Computed values

Compound	Symmetry	System	Functional	Remark	E<sub>vac</sub> − E<sub>F</sub> [eV]	experimental value
vulcanite (CuTe)	Pmmn, orthorhombic	nanosheet, N = 3 layers	PBE+D3	-	4.5	-
rocksalt PbSe	Fm-3m, cubic	(110) surface plane, 6.4 Å slab	LDA	-	4.5	-
TiVGe2Si2	C2	(100) surface, 8.3 Å film	LDA	-	4.5	-
monoclinic C1 N1 Nb1 W1	Cm, monoclinic	(010) surface plane, 5.8 Å slab	LDA	-	4.5	-
hexagonal As1 Br1 W1	P6<sub>3</sub>mc, hexagonal	nanosheet, N = 2 layers	r²SCAN+D3(BJ)	doubtful	6.0	-
ScAu2In	-	(110) film, about 7 Å thick, with Li for the outermost Au	r²SCAN	-	3.8	-
In	I4/mmm	(100) surface, 6.7 Å film	LDA	doubtful	4.3	In (tetragonal, In type, I4/mmm): work function = 4.08 eV
PdPtSn8	C222	(100) surface, 9.6 Å film	PBEsol	-	4.3	-
CaF2-type NiSi<sub>2</sub>	-	(110) surface plane, 11.5 Å slab	PBE	-	4.5	NiSi2 (Fm-3m): work function = 5.03 eV
alpha-B	-	(0001) surface plane, 4.2 Å slab	PBEsol	-	5.2	B (phase not stated): work function = 4.5 eV (photoelectric)
Pt3Zn	-	(111) film, about 9 Å thick, with Ga for the outermost Zn	r²SCAN	-	5.1	-
rhombohedral Bi1 O6 Pb1 Ti2	R3, rhombohedral	nanosheet, 1L	r²SCAN	-	2.0	-
MoSi2-type Hf<sub>2</sub>Cu	I4/mmm, tetragonal	(100) surface plane, 4.7 Å slab	PBE	-	3.6	-
trigonal Hf2 P2 S1	P-3m1, trigonal	(11-20) surface plane, 7.5 Å slab	PBEsol	-	4.3	-
W	Im-3m	(111) surface, 7.3 Å film	PBEsol	-	4.4	work function = 4.3 eV (single crystal, (111) face, thermionic emission)
orthorhombic ordered NbAs<sub>0.5</sub>P<sub>0.5</sub>	Imm2, orthorhombic	(010) surface plane, 5.1 Å slab	PBE	-	4.4	-